Computed values

Ca8PdAu5 (I-4), neutral Ca self-interstitial, supercell of 28 atoms
functional: DFT (r2SCAN)
largest shift of a host atom: 1.858 Å

Cs2AgPbBr6 (I4/m)
functional: DFT-PBEsol
density: 5.119 g/cm³
mean distance to the nearest neighbour: 2.962 Å
lattice constant a: 7.864 Å
lattice constant c: 11.12 Å
mean distance from Br to its 2 nearest neighbours: 2.781 Å